Computed values

1. BaSr₂GaO₄F [I4/mcm, tetragonal]: r2SCAN magnitude of the Sr quadrupole coupling constant 22.1 MHz, highest ν_NQR(Sr) 3.56 MHz, main component V_zz of the EFG tensor at Ga -5.07 ×10²¹ V/m², EFG asymmetry parameter η at the Ga site 0.00, magnitude of the Ga quadrupole coupling constant 21.0 MHz, highest ν_NQR(Ga) 10.5 MHz
2. Sr-Ca-Bi compound SrCaBi₃ [Pnna, orthorhombic]: r²SCAN+rVV10 magnitude of the Ca quadrupole coupling constant 0.897 MHz, highest ν_NQR(Ca) 0.181 MHz
3. cobalt nickel copper germanide CoNiCuGe₂ [Pmma, orthorhombic]: r2SCAN magnitude of the Ni quadrupole coupling constant 3.96 MHz, highest ν_NQR(Ni) 2.22 MHz, main component V_zz of the EFG tensor at Cu 3.94 ×10²¹ V/m², EFG asymmetry parameter η at the Cu site 0.40, magnitude of the Cu quadrupole coupling constant 21.0 MHz, highest ν_NQR(Cu) 10.8 MHz
4. Zr2Mn3Si [P63/mmc]: r2SCAN magnitude of the Mn quadrupole coupling constant 24.2 MHz, highest ν_NQR(Mn) 7.19 MHz, main component V_zz of the EFG tensor at Si -1.58 ×10²¹ V/m², EFG asymmetry parameter η at the Si site 0.08
5. barium palladium germanide BaPd₁₂Ge₆ [R3̄m, rhombohedral]: r2SCAN magnitude of the Ge quadrupole coupling constant 23.6 MHz, highest ν_NQR(Ge) 3.77 MHz
6. Ba₂SrB₆O₁₂ [R3̄c, rhombohedral]: r2SCAN magnitude of the Sr quadrupole coupling constant 68.2 MHz, highest ν_NQR(Sr) 11.4 MHz, main component V_zz of the EFG tensor at B 2.56 ×10²¹ V/m², EFG asymmetry parameter η at the B site 0.64, magnitude of the B quadrupole coupling constant 2.51 MHz, highest ν_NQR(B) 1.34 MHz
7. SrMgZn [P4/nmm]: r2SCAN magnitude of the Mg quadrupole coupling constant 0.472 MHz, highest ν_NQR(Mg) 0.142 MHz, main component V_zz of the EFG tensor at Zn -0.30 ×10²¹ V/m², EFG asymmetry parameter η at the Zn site 0.00, magnitude of the Zn quadrupole coupling constant 0.879 MHz, highest ν_NQR(Zn) 0.264 MHz
8. LaCoSi3 [Cmmm]: r2SCAN magnitude of the Co quadrupole coupling constant 47.8 MHz, highest ν_NQR(Co) 10.2 MHz
9. rubidium copper cobalt bromide RbCuCoBr₅ [C2/c, monoclinic]: r²SCAN+U+rVV10 magnitude of the Cu quadrupole coupling constant 57.9 MHz, highest ν_NQR(Cu) 29.0 MHz, main component V_zz of the EFG tensor at Co -2.01 ×10²¹ V/m², EFG asymmetry parameter η at the Co site 0.56, magnitude of the Co quadrupole coupling constant 20.4 MHz, highest ν_NQR(Co) 4.23 MHz
10. Cs2Mg2SnTe4 [C2/m]: r²SCAN+rVV10 magnitude of the Mg quadrupole coupling constant 4.54 MHz, highest ν_NQR(Mg) 1.28 MHz, main component V_zz of the EFG tensor at Sn 12.1 ×10²¹ V/m², EFG asymmetry parameter η at the Sn site 0.06
11. scandium gallium aluminum carbide Sc₂GaAlC [P4/mmm, tetragonal]: r2SCAN magnitude of the Ga quadrupole coupling constant 10.7 MHz, highest ν_NQR(Ga) 5.36 MHz, main component V_zz of the EFG tensor at Al -5.72 ×10²¹ V/m², EFG asymmetry parameter η at the Al site 0.00, magnitude of the Al quadrupole coupling constant 20.3 MHz, highest ν_NQR(Al) 6.09 MHz
12. Ba₃Ca₂(PO₄)₃F [P6₃/m, hexagonal]: r2SCAN magnitude of the Ca quadrupole coupling constant 3.28 MHz, highest ν_NQR(Ca) 0.702 MHz, main component V_zz of the EFG tensor at P 0.39 ×10²¹ V/m², EFG asymmetry parameter η at the P site 0.55, main component V_zz of the EFG tensor at F 0.64 ×10²¹ V/m², EFG asymmetry parameter η at the F site 0.00